DFT results

AgPd3O6 [Cmmm]; r2SCAN; CIE 1976 lightness 72; a* value 0.00; color parameter b* -1; CIELAB chroma C* 1
TaNb6V [Cmmm]; r2SCAN; enthalpy of formation 0.0 eV atom⁻¹
Cr4PtGa17 [F-43m]; r2SCAN; Fermi-level DOS projected onto Cr 3d orbitals (per eV per Cr atom) 1.16; Fermi-level DOS projected onto Pt 5d orbitals (per eV per Pt atom) 0.084; Fermi-level DOS projected onto Ga 4s orbitals (per eV per Ga atom) 0.025; Fermi-level DOS projected onto Ga 4p orbitals (per eV per Ga atom) 0.16
Zr5Te [C2/m]; r2SCAN; Fermi-level DOS projected onto Zr 4d orbitals (per eV per Zr atom) 0.96; Fermi-level DOS projected onto Te 5s orbitals (per eV per Te atom) 0.029; Fermi-level DOS projected onto Te 5p orbitals (per eV per Te atom) 0.087
Ca2PbCoCl8 [P2/m]; r2SCAN+U+rVV10 shifted to the HSE06 gap; index of refraction at 38° to the a-axis for a wavelength of 589 nm 1.82; n(589 nm) at 37° from c 1.85; refractive index along the b axis at 589 nm 1.89
KAc2CuO5 [P4/mbm]; r2SCAN; NN Cu–O separation 1.83 Å; NN Ac–O separation 2.48 Å; NN K–O separation 2.86 Å
InIrF6 [C2/m]; r2SCAN+rVV10; electron effective mass at 2° from [10−1] 0.50 m_e; electron effective mass along [010] 1.5 m_e; electron effective mass at 2° from [101] 1.5 m_e
Sc2Ti2C3 [C2/m]; r2SCAN; bare intraband plasma frequency ħω_p 2.57 eV; unscreened plasma energy (minimum over polarisation directions) 1.95 eV; lowest plasmon frequency 13.07 eV; total solar absorptance of an opaque surface 55 %; luminous transmittance T_lum for a 10 nm thin film 38 %; width of the photon-energy range with hyperbolic dispersion 0.00 eV